HSE06 gives TlCsF₂ (P4mm, #99) a calculated E_g of 4.16 eV.

r2SCAN+D3 gives rhombohedral Bi₂Te₃ (R3̄m, #166) a formation energy of -0.27 eV atom⁻¹. Measurements on it find a formation enthalpy of -77.4 kJ/mol (298 K).

r2SCAN gives V₂O₅ (Pna2₁, #33) a K_0 of 33 GPa. Experimentally, V2O5 (Pmmn) has a bulk modulus of 50 GPa.

HSE06 predicts that SiNF (Pca21) has a calculated E_g of 7.30 eV.